At the r2SCAN meta-GGA level, La3Cu2Ag2 (C2/m, monoclinic) shows a G of 13.2 GPa, an E-modulus of 36.7 GPa, a Poisson's coefficient ν of 0.39, a ρ_calc of 7.09 g/cm³, a B of 56.3 GPa and a universal anisotropy of 0.74.